Computed values

Within r2SCAN+rVV10, C$_{37}$H$_{28}$O$_{4}$ (I-4, tetragonal) is found to have a distance between the nearest carbon and hydrogen atoms of 1.06 Å, a nearest-neighbour C–C distance of 1.21 Å and a distance between the nearest carbon and oxygen atoms of 1.35 Å.
Within r²SCAN, Na$_{5}$PaO$_{5}$ (C2/m, monoclinic) is found to have a distance between the nearest protactinium and oxygen atoms of 2.15 Å and a distance between the nearest sodium and oxygen atoms of 2.26 Å.
HfZr$_{5}$Ga$_{3}$ (P6$_{3}$/mcm, hexagonal) was studied in r²SCAN, where its distance between the nearest zirconium and gallium atoms equals 2.80 Å, its nearest-neighbour Hf–Hf distance equals 2.92 Å and its nearest-neighbour Zr–Zr distance equals 2.92 Å.
Within r²SCAN, CeGdCu$_{2}$O$_{2}$S$_{2}$ (P4mm, tetragonal) is found to have a distance between the nearest gadolinium and oxygen atoms of 2.26 Å, a distance between the nearest cerium and oxygen atoms of 2.33 Å and a distance between the nearest copper and sulfur atoms of 2.39 Å.
BiRe$_{3}$O$_{12}$ (R3c, rhombohedral) was studied in r²SCAN, where its distance between the nearest rhenium and oxygen atoms equals 1.69 Å and its distance between the nearest bismuth and oxygen atoms equals 2.29 Å.
KCePdSe3 (P21/m) was studied in r2SCAN+rVV10, where its distance between the nearest palladium and selenium atoms equals 2.48 Å, its distance between the nearest cerium and selenium atoms equals 2.82 Å and its distance between the nearest potassium and selenium atoms equals 3.33 Å.
Within r²SCAN, Ba$_{2}$SnO$_{2}$Se$_{2}$ (I4/mmm, tetragonal) is found to have a distance between the nearest tin and oxygen atoms of 2.22 Å, a distance between the nearest tin and selenium atoms of 2.63 Å and a distance between the nearest barium and oxygen atoms of 2.94 Å.
CuNiMnSe3 (P21/m) was studied in r2SCAN+rVV10, where its distance between the nearest nickel and selenium atoms equals 2.32 Å, its distance between the nearest copper and selenium atoms equals 2.40 Å and its distance between the nearest manganese and selenium atoms equals 2.46 Å.
Within r²SCAN, Sc$_{2}$NSe (R-3m, rhombohedral) is found to have a distance between the nearest scandium and nitrogen atoms of 2.30 Å and a distance between the nearest scandium and selenium atoms of 2.71 Å.
CoNiCuGa (F-43m) was studied in r²SCAN, where its distance between the nearest cobalt and copper atoms equals 2.47 Å, its distance between the nearest nickel and copper atoms equals 2.47 Å and its distance between the nearest nickel and gallium atoms equals 2.47 Å.
Within r²SCAN, BiZrSbO$_{6}$ (P-31c, trigonal) is found to have a distance between the nearest antimony and oxygen atoms of 1.99 Å, a distance between the nearest zirconium and oxygen atoms of 2.10 Å and a distance between the nearest bismuth and oxygen atoms of 2.40 Å.
Within r2SCAN+U, Rb$_{2}$NpCl$_{6}$ (Fm-3m, cubic) is found to have a distance between the nearest neptunium and chlorine atoms of 2.60 Å and a distance between the nearest rubidium and chlorine atoms of 3.70 Å.
Within r²SCAN, ScMg$_{2}$Pd$_{2}$ (C2/m, monoclinic) is found to have a distance between the nearest magnesium and palladium atoms of 2.71 Å and a distance between the nearest scandium and palladium atoms of 2.78 Å.
Ca$_{4}$Zn (I4/mmm, tetragonal) was studied in r²SCAN, where its distance between the nearest calcium and zinc atoms equals 3.19 Å and its nearest-neighbour Ca–Ca distance equals 3.50 Å.
NaPuCl$_{5}$ (C2/c, monoclinic) was studied in r2SCAN+U, where its distance between the nearest plutonium and chlorine atoms equals 2.61 Å and its distance between the nearest sodium and chlorine atoms equals 2.85 Å.
Within r²SCAN, LaMn$_{9}$Si$_{4}$ (I4/mcm, tetragonal) is found to have a distance between the nearest manganese and silicon atoms of 2.39 Å, a nearest-neighbour Mn–Mn distance of 2.44 Å and a distance between the nearest lanthanum and manganese atoms of 3.33 Å.
Er2MoO6 (C2/c) was studied in r²SCAN, where its distance between the nearest molybdenum and oxygen atoms equals 1.78 Å and its distance between the nearest erbium and oxygen atoms equals 2.15 Å.
HfCo$_{5}$ (Cmmm, orthorhombic) was studied in r²SCAN, where its nearest-neighbour Co–Co distance equals 2.38 Å and its distance between the nearest hafnium and cobalt atoms equals 2.57 Å.
Within r²SCAN, half-Heusler TiCoAs (F-43m, cubic) is found to have a distance between the nearest cobalt and arsenic atoms of 2.41 Å and a distance between the nearest titanium and cobalt atoms of 2.41 Å.
Tl$_{3}$Y$_{3}$TiS$_{8}$ (R-3m, rhombohedral) was studied in r2SCAN+rVV10, where its distance between the nearest titanium and sulfur atoms equals 2.49 Å, its distance between the nearest yttrium and sulfur atoms equals 2.70 Å and its distance between the nearest thallium and sulfur atoms equals 3.16 Å.
K3TbY2S6 (C2/m) was studied in r2SCAN+rVV10, where its distance between the nearest yttrium and sulfur atoms equals 2.76 Å, its distance between the nearest terbium and sulfur atoms equals 2.77 Å and its distance between the nearest potassium and sulfur atoms equals 3.16 Å.
Within r²SCAN, Sr$_{2}$MnPt$_{4}$Sb$_{3}$ (P-4m2, tetragonal) is found to have a distance between the nearest platinum and antimony atoms of 2.63 Å, a distance between the nearest manganese and platinum atoms of 2.64 Å and a distance between the nearest strontium and platinum atoms of 3.47 Å.
Within r2SCAN+rVV10, C$_{16}$H$_{20}$O (P2$_{1}$, monoclinic) is found to have a distance between the nearest hydrogen and oxygen atoms of 0.99 Å, a distance between the nearest carbon and hydrogen atoms of 1.08 Å and a nearest-neighbour C–C distance of 1.30 Å.
Within r²SCAN, K$_{2}$UZrO$_{6}$ (Fm-3m, cubic) is found to have a distance between the nearest uranium and oxygen atoms of 2.09 Å, a distance between the nearest zirconium and oxygen atoms of 2.10 Å and a distance between the nearest potassium and oxygen atoms of 2.96 Å.